Computed values

Task: estimate the DFT (r2SCAN) result for Pd2Ni7Y3 (space group R-3m).
Answer: resistivity times mean free path along worst axis 21.6 ×10⁻¹⁶ Ω m² and spin polarisation of current 4 %

Task: estimate the r²SCAN+rVV10 result for AgY2Te (space group Cmcm).
Answer: interband ε2 (3 eV) 6.3 and interband ε2 (5 eV) 7.1

Q: What does DFT (r2SCAN) give for Ir5Mo4V (space group P4/mmm)?
A: The mean interband ε2 from 800 to 2500 nm is 38.

Q: What does r²SCAN+U give for V5W3O20 (space group P-1)?
A: The bulk over shear modulus is 2.31, the longitudinal sound speed is 5.96 km/s, the transverse sound speed is 3.13 km/s, the mean sound speed is 3.50 km/s, the Debye temperature is 447 K and the minimum lattice thermal conductivity is 1.3 W/(m K).

Q: What does r²SCAN+rVV10 give for Cs2PoI4 (space group I4/mmm)?
A: The energy of formation is -1.12 eV/atom.

Task: estimate the DFT (r2SCAN) result for ZrHfCS (space group P6_3mc).
Answer: mean Bader charge (Hf) 1.89 e, mean Bader charge (Zr) 1.78 e, mean Bader charge (C) -2.25 e and mean Bader charge (S) -1.42 e

Q: What does DFT (r2SCAN) give for Nb5Ir4Pt (space group P4/mmm)?
A: The electrons per atom (filled shells, Nb 4d) is 4.2, the band centre from the Fermi level (filled shells, Nb 4d) is -2.67 eV, the electrons per atom (filled shells, Ir 5d) is 7.9, the band centre from the Fermi level (filled shells, Ir 5d) is -3.24 eV, the electrons per atom (filled shells, Pt 5d) is 8.8 and the band centre from the Fermi level (filled shells, Pt 5d) is -4.06 eV.

Task: estimate the DFT (r2SCAN) result for Mg6RhPd5 (space group Cmmm).
Answer: volume 15.4 Å³/atom

Q: What does DFT (r2SCAN) give for Al5AgFe4 (space group P4/mmm)?
A: The calculated band gap is 0.00 eV.

Q: What does r²SCAN+U give for PuCaLiF8 (space group C2)?
A: The volume is 13.0 Å³/atom.

Q: What does DFT (r2SCAN) give for Ir2YLaP2O2 (space group P4mm)?
A: The mean Bader charge (La) is 1.99 e, the mean Bader charge (Y) is 2.14 e, the mean Bader charge (Ir) is -0.42 e, the mean Bader charge (P) is -0.26 e and the mean Bader charge (O) is -1.38 e.

Q: What does DFT (r2SCAN) give for In5Pd2Ca (space group Immm)?
A: The reflectance (450 nm) is 62 %, the reflectance (550 nm) is 67 %, the reflectance (633 nm) is 69 % and the reflectance (650 nm) is 70 %.